Formula, Space group, Method, Result
ScMnFe2Co2, "Imm2, #44", r2SCAN, mean distance from Co to its 6 nearest neighbours 2.417 Å
Ti4Co7Ni, "P2/m, #10", r2SCAN, mean distance from Co to its 6 nearest neighbours 2.328 Å; mean distance from Ni to its 6 nearest neighbours 2.334 Å